| Formula | Symmetry | System | Theory | Result |
|---|---|---|---|---|
| Mg3In | P63/mmc | - | HSE | density of states within about 0.4 eV of the Fermi level 0.394 states/eV per atom |
| Ni2CuZn5 | I4/mmm | Li(Cu) center, 1/4 substitution | r²SCAN | density of states within about 0.4 eV of the Fermi level 0.377 states/eV per atom |
| V2W3C2N3 | P3m1 | - | r2SCAN+SOC | density of states within about 0.4 eV of the Fermi level 0.229 states/eV per atom |
| VB | Pnma | - | DFT-LDA | density of states within about 0.4 eV of the Fermi level 0.311 states/eV per atom |
| Ni5As | C2/m | Sb(As) center, 1/6 substitution | r2SCAN+rVV10 | density of states within about 0.4 eV of the Fermi level 1.251 states/eV per atom |
| Mn2FeGaC | P4/mmm | neutral Fe(Ga) center, 30-site supercell | GGA-PBEsol | density of states within about 0.4 eV of the Fermi level 0.959 states/eV per atom; spin polarisation near the Fermi level -20.15 %; net spin moment of the cell 25.26 μB; largest spin moment on one atom 3.186 μB |
| TiWN2 | P3m1 | O substituting for N (next to 1 Ti and 3 W), 25% O | r²SCAN | density of states within about 0.4 eV of the Fermi level 0.478 states/eV per atom |
| SrRhCoSi2 | I-4m2 | Sn substituting for Si, 1 in 10 | HSE | density of states within about 0.4 eV of the Fermi level 0.237 states/eV per atom |
| Hf2Cu3Ga | Fmmm | neutral V(Hf) center (next to 10 Cu, 2 Ga and 2 Hf), 36-site supercell | r²SCAN | density of states within about 0.4 eV of the Fermi level 0.599 states/eV per atom |
| Sc5AsTe5 | C2/m | Lu substituting for Sc (site 3 of 3), 1 in 20 | HSE | density of states within about 0.4 eV of the Fermi level 0.309 states/eV per atom |
| ordered Ti2GaSn2.5Ge0.5 | Cm | - | r²SCAN | density of states within about 0.4 eV of the Fermi level 0.411 states/eV per atom; energy of mixing from Ti2GaGe3 and Ti2GaSn3 in the Amm2 structure 21.90 meV/atom |
| La6Al2NO | Fm-3m | Si(Al) center, 1/8 substitution | r²SCAN | density of states within about 0.4 eV of the Fermi level 0.521 states/eV per atom |